Calculated properties

When cubic BaPO3 in Fm-3m, cubic is calculated with HSE, the computed band-gap energy is 2.01 eV.